Calculated properties

1. Mg on the Si site at the (131) twin boundary in C54 TiSi₂, on the Si site 1.4 Å from the boundary plane, 1 solute atom per 0.73 nm², a < b < c setting: DFT-r2SCAN (remark: not checked against measurements) segregation energy E_seg (zero: solute substituting in bulk TiSi₂, negative: bound) -0.47 eV
2. antimony substituted on a Si site at the CSL interface between C54-type TiSi₂(001) and Ti-terminated TiN(111), one solute atom per 1.38 nm², matched at 7:19 surface cells, rotated by 4.2°, TiN strained by -3.1% and -3.6%, with a the shortest axis and c the longest: RPBE (remark: not checked against measurements; an idealized interface, with no sites tried inside the TiN; the host has moments that may be an artifact; the interface was relaxed in a higher electronic state) energy of the solute at its most stable segregation site minus that on a substitutional site in bulk TiSi₂ -0.56 eV
3. Al substituting for Si at the coincidence interface of C54 TiSi₂(001) with Ta-terminated WC-type TaN(0001), substituting on the most compressed Si site, one solute atom per 1.38 nm², matched at 7:19 surface cells, rotated by 4.2°, TaN strained by -1.2% and -1.8%, with a the shortest axis and c the longest: DFT-r2SCAN (remark: not checked against measurements; an idealized interface, with no sites tried inside the TaN; the host has moments that may be an artifact) segregation energy E_seg (zero: solute substituting in bulk TiSi₂, negative: bound) 0.07 eV
4. Sb substituting for Si at the coincidence interface of C54 TiSi₂(001) with two sheets of graphene, coverage one atom per 0.59 nm², 1:4 matching of surface cells, rotation 0.1°, graphene strain -2.8% and -3.4%, lattice setting a ≤ b ≤ c: rev-vdW-DF2 (remark: not checked against measurements; an idealized interface, with no sites tried inside the graphene) energy of the solute at its most stable segregation site minus that on a substitutional site in bulk TiSi₂ -1.34 eV
5. W_Si at the coincidence-site interface between C54 TiSi₂(001) and bcc-Ta(110), substituting on the most open Si site, one solute atom per 1.18 nm², matched at 6:15 surface cells, rotated by 10.7°, Ta strained by 1.6% and 0.2%, with a the shortest axis and c the longest: DFT-r2SCAN (remark: not checked against measurements; an idealized interface, with no sites tried inside the Ta) segregation energy E_seg (zero: solute substituting in bulk TiSi₂, negative: bound) -0.86 eV